DFT results

Task: estimate the PET-MAD-S 1.6 (machine-learned potential) result for Ge₂SnSi₂C₃ [P1].
Answer: compression modulus 137 GPa

Task: estimate the SevenNet-l3i5 (machine-learned potential) result for TiCuNi4 [R3m].
Answer: compression modulus 220 GPa